With r2SCAN, we obtain for a Zn atom (neighbours O at 1.94, 1.99 and 2.01 Å; H at 1.68 Å; nearest metal Zn at 2.94 Å; 1.68 Å from the defect) at an O vacancy holding two H (charge +2; as one H on metal and a hydroxyl; the missing O was bonded to 2 In and 2 Zn; nearest metals Zn at 1.9 Å, In at 2.4 Å, Zn at 2.7 Å, In at 2.7 Å and Zn at 3.1 Å) in amorphous oxide of In and Zn in the atomic ratio 1:2 (remark: not checked against measurements; a learned potential made the glass; without the cell's charged background, about 0.2 eV higher per unit of positive charge; with the core hole its sign may differ) an initial-state chemical shift of the Zn 1s binding energy from its mean in the defect-free film of 0.72 eV and an initial-state chemical shift of the Zn 1s XPS binding energy from the same atom's defect-free value of 0.61 eV. Calculations on a surface Si atom (bonded to 3 Co and 3 Si, and to W of the adsorbate; level with the adsorbate-free surface's top heavy atom) beside reacted WCl6 (split into Cl5W (on Co and Si) and Cl (on Si)) on adsorbate-free (111) surface of CoSi2 with Si/Co/Si as its top three atomic layers (coverage 0.91 per nm²) with RPBE ΔSCF on r²SCAN+rVV10 geometries (remark: its lab check passed, but had no case like this; other products may be lower) yield a Si 2p3/2 binding energy (referenced to the Fermi level, calibrated to one measured line) of 98.84 eV and a Si 2p3/2 chemical shift referenced to the substrate's own Si 2p3/2 line of -0.66 eV. With r2SCAN, we obtain for an O atom (bonded to 1 In and 3 Zn; 3.89 Å from the defect) at interstitial H (charge -1; as H on metal; nearest metals Zn at 1.7 Å, Zn at 1.7 Å, Zn at 2.9 Å, Zn at 3.1 Å and Zn at 3.2 Å) in amorphous oxide of In and Zn in the atomic ratio 1:5 (remark: such values missed their lab check; a learned potential made the glass; usually not the lowest form at this charge) a ¹⁷O quadrupole coupling constant (C_Q) of 2.41 MHz and an asymmetry ηQ of the quadrupole coupling tensor of 0.72. Calculations on a 2-atom Cu cluster on bare C54-TiSi2(001) (lowest form found, including any reaction with the surface) with PBEsol (remark: the same calculation in r2SCAN+rVV10 missed its lab check; may include a change of the surface itself; it reacts with the surface, and a lower structure may well be missing; the thin slab distorts; the surface is metastable, as it has a lower form) yield an energy per atom to break the cluster up completely into isolated adatoms on the surface of 0.26 eV. With HSE06, we obtain for the Cl_O defect in a-Ga-Zn-O (Ga/Zn = 2/1) (at an O site originally bonded to Ga at 1.94 Å, Zn at 1.97 Å, Zn at 1.98 Å, Ga at 2.13 Å) (remark: a learned potential made the glass; not checked against measurements; one site in one model) an O-vacancy filling reaction energy vs. ½Cl2 (q_empty = 0, q_filled = +1, EF at CBM, favorable below zero) of -1.73 eV and an O-vacancy filling reaction energy vs. ½Cl2 (q_empty = +2, q_filled = +1, EF at CBM, favorable below zero) of -2.48 eV. With PBEsol on HSE06 geometries, we obtain for Pt on Si's site in 3C-SiC in F-43m (3C polytype, charge 0, spin 1, about Cs symmetry, nucleus: C with 4 Si at 1.88 to 1.89 Å, 4.78 Å from the atom with the most spin, mean of 4 alike) (remark: the ground state is unsure) an isotropic HFCC for ¹³C of 11.0 MHz, an anisotropic ¹³C HFC A_aniso (A∥ = A_iso + 2A_aniso) of 1.41 MHz and a local spin population from Voronoi analysis of 0.028 electrons. Calculations on Ti substituting for Zn in cubic ordered Mg0.25Zn0.75Se in P-43m, #215 (an ordered alloy) with r²SCAN with HSE06 band edges (remark: less sure for a partly filled d or f shell; the host's gap may be too narrow; this method missed its lab check) yield a (2+/+) defect level above the top of the valence band of 0.75 eV, a (2+/+) defect level below the bottom of the conduction band of 1.89 eV, a (+/0) defect level above the top of the valence band of 1.71 eV and a donor ionization energy (+/0) of 0.93 eV. With ωB97M-V/SMD//B3LYP-D4 with 12 explicit outer waters, we obtain for the aqueous half-reaction [WOF3(OH)(H2O)] + e⁻ ⇌ [WOF3(OH)(H2O)]⁻ (remark: the method's mean absolute error on like measurements is 0.19 V) a standard-state reduction potential referenced to SHE of -0.28 V. Calculations on the reaction Se (adatom) + Si (top layer) → Se (top layer) + Si (adatom) (an adatom's exchange into the top layer) on bare Si0.75Ge0.25(001)-2×1 surface, epitaxially strained to silicon (−1.0%) (2.36 nm² cell) with r²SCAN+rVV10 (remark: not checked against measurements; a bare dimer is flat rather than buckled in some state; one random arrangement of the alloy) yield a reaction energy, E(products) − E(reactants) of 0.40 eV. With RPBE//r²SCAN+rVV10, we obtain for the etch step (*Si)2(*SiBr)SiBr + Cl(g) → (*Si)2SiBrCl + *SiBr• (Cl• breaking the Si-Si dimer bond) on dimer-reconstructed Si(100)-(2×1) surface with each dimer atom capped by one Br (1.18 nm² cell) (remark: not checked against measurements; without the halogen atom's spin-orbit coupling) an initial-state adsorption energy E_ads (negative values indicate binding) of -0.29 eV, an E(product) − E(separated reactants) of -0.25 eV and an E_rxn at the lowest-energy site found, separated reactants → product of -0.43 eV. Calculations on an ordered monolayer of the carboxylic acid C19H38O2 (R-COOH → RCOO* + H*, R = octadecyl, H* on a surface anion) on bare RuO2(110) (5.1 molecules per nm², 2 per cell) with optB88-vdW on rev-vdW-DF2 geometries (remark: not checked against measurements; r2SCAN+rVV10's magnetism here may be an artefact; not every molecule is bonded to the surface; protons moved, so the layer isn't quite the equation's product; without spin, though the layer may be magnetic) yield a reaction energy per molecule relative to the uncoated surface and gas-phase molecules (negative = favorable) of -3.88 eV. Calculations on an ordered monolayer of the carboxylic acid C11H5F17O2 (R-COOH → RCOO* + H*, R = 1H,1H,2H,2H-perfluorodecyl, H* on a surface anion) on clean MgO(100) surface (3.79 molecules per nm², 2 per cell) with BEEF-vdW on rev-vdW-DF2 geometries (remark: this kind of calculation missed its lab check; such changes were mostly too negative) yield a coating-induced vacuum level shift without band bending of 2.97 eV. With PBEsol ΔSCF on HSE06 geometries, we obtain for a Si atom (bonded to 4 Si at 2.36 to 2.60 Å; 2.2 Å from the defect's centre; 7.9 Å into the Si from the other interface) at a Si vacancy (charge -2; 9.3 Å into the Si from the interface) in a stack of Si3N4 film on the Si(001) substrate (remark: atoms' shifts narrowly missed their lab check; one small model of the interface; the frozen core made Si's shifts 12% too large in test molecules) an EB(Si 2p, with defect) − EB(Si 2p, same atom without defect) of -0.82 eV, a Si 2p chemical shift due to initial-state effects, relative to the same atom in the defect-free system of -0.66 eV and a Si 2p chemical shift due to final-state effects, relative to the same atom in the defect-free system of -0.16 eV. Calculations on monoclinic P21/c Hf0.5Zr0.5O2 (001) sandwiched between O-terminated RuO2(100) electrodes under short-circuit conditions (8 cation planes thick, ordered alloy, clamped to the polar phase's lattice, twofold axis a along the polar phase's long axis, rutile RuO2 strained to fit the film, abrupt single-domain model) with LDA on r²SCAN+rVV10 geometries (remark: the same calculation in HSE06 missed its lab check) yield a two-interface average electron barrier Φe of 2.30 eV and a (Φp,top + Φp,bottom)/2 of 1.44 eV. With rev-vdW-DF2, we obtain for TaF5 adsorbed on Si-terminated TaSi2(10-12) precovered with 15.7 F per nm² (1.53 nm² cell) (remark: the surface itself rearranges; the layer rearranges into a lower form than its reference; an adsorbed state may be short-lived; it may split as it lands; the layer has a lower arrangement that the search missed; the search may have missed a lower arrangement of the layer; may include a further rebuilding of the surface) a net atoms-in-molecules (AIM) charge of the adsorbate of -0.42 e, a work-function difference between the surface with and without the adsorbate of 0.01 eV and a top harmonic vibrational frequency of the adsorbed species of 704 cm^-1. Calculations on an N vacancy near the interface of SiO2 on Si3N4 (model 2) (4.9 Å into the amorphous Si3N4 from interface 2, at a site bonded to 3 Si) with r2SCAN (remark: one site in one model; the carrier is trapped on other atoms nearby; its rebonding leaves an atom further out short of a bond; not converged with the cell's size; the same calculation in HSE06 missed its lab check) yield a disproportionation energy U_eff for 2 D^q → D^(q+1) + D^(q−1), q = +1 of 1.45 eV. Calculations on the reaction Zn(C2H5)2(g) → ZnC2H5* + C2H5* (dissociative adsorption; ZnC2H5 goes to the P atom and C2H5 to the In atom) at two bonded surface atoms (bare In and bare P) on pristine (110) facet of InP (1.47 nm² cell) with r²SCAN+rVV10 yield a ZPE(TS) − ZPE(adsorbed reactants) of -0.02 eV, a ZPE(TS) − ZPE(separated reactants) of -0.02 eV, a zero-point energy correction to the adsorption energy before reaction of 0.00 eV and a ΔZPE_rxn (separated reactants → product) of 0.02 eV. Calculations on an oxygen divacancy in monoclinic HfO2 in P2_1/c, #14 (on the O site with 4 Hf neighbours at a mean 2.20 Å and the O site with 4 Hf neighbours at a mean 2.20 Å, net spin 1 μB at charge -1 and 0 μB at charge -2) with r2SCAN (remark: the spin is unsure; the host also self-traps holes; such values missed their lab check) yield a PL FWHM (0 K, hole capture, initial charge -2) of 0.42 eV. Calculations on a surface Co atom (bonded to 9 Co, and to Cl of the adsorbate; 0.1 Å above the adsorbate-free surface's top heavy atom; one of 3 alike) beside the adsorbed product of the step MoO2Cl2 → MoO2Cl* + Cl* on pristine cobalt (0001) substrate (coverage 1.19 per nm²) with RPBE ΔSCF on r²SCAN+rVV10 geometries (remark: its lab check passed, but had no case like this; its calibration, in a metal, may not carry over; the product may have lower forms; about the mean of a spin-split line) yield a Co 2p3/2 binding energy (referenced to the Fermi level, calibrated to one measured line) of 778.08 eV. With HSE06 on r²SCAN geometries, we obtain for an In atom (bonded to 4 O; 2.68 Å from the defect) at an O vacancy holding two H (charge 0; as two H on metals; the missing O was bonded to 3 In and 1 Zn; nearest metals Zn at 1.9 Å, In at 2.1 Å, In at 2.2 Å, In at 2.8 Å and In at 3.0 Å) in amorphous oxide of In and Zn in the atomic ratio 1:1 (remark: such values missed their lab check, which had only other elements; a learned potential made the glass) a ¹¹⁵In quadrupolar coupling constant C_Q of 229 MHz. With PBEsol on r²SCAN geometries, we obtain for Be substituting for Al in cubic ScAl intermetallic in Pm-3m, #221 (rich limits set by the pure elements or spontaneous vacancies, ignoring other compounds) (remark: not checked against measurements) a heat of solution of bulk beryllium at the Sc-rich limit of -0.16 eV and a heat of solution of bulk beryllium at the Al-rich limit of 0.78 eV. With r²SCAN+rVV10, we obtain for the band of the bend of CH bonded to two C and Ir (mixed with the skeletal bend at CH bonded to two C and Ir; rock of CH2 bonded to two C; the 5th highest in wavenumber of 5 such; one mode per cell) at the reacting site after the step O-H* + Ir(MeCp)(chd) → O-Ir(chd)* + MeCpH (chd = 1,3-cyclohexadiene) on (101) surface of α-cristobalite SiO2 with 4.9 Q³ silanols/nm² (1.6 nm² cell) (remark: the product may have lower forms) an assigned motion's contribution to the vibrational band of 40 %. With LAK on r²SCAN geometries, we obtain for an In atom (bonded to 5 O at 2.04 to 2.29 Å) in amorphous oxide of In and Zn in the atomic ratio 5:1 (defect-free, quenched sample 7) (remark: such values missed their lab check, which had only other elements; a learned potential made the glass) a ¹¹⁵In quadrupolar coupling constant C_Q of 215 MHz. With DD-r²SCAN, we obtain for C substituting for Al in wurtzite AlN in P6_3mc, #186 (net spin 1 μB at charge 0 and 0 μB at charge -1) (remark: such values missed their lab check) an Eem for electron capture at q = 0 (vertical, if radiative) of 0.29 eV, a vertical absorption energy for exciting an electron from the defect at charge -1 to the conduction band of 3.83 eV, a vertical emission energy for radiative hole capture at charge state -1 of 2.81 eV and a vertical excitation energy from the VBM to the defect level, initial charge state 0 of 6.36 eV.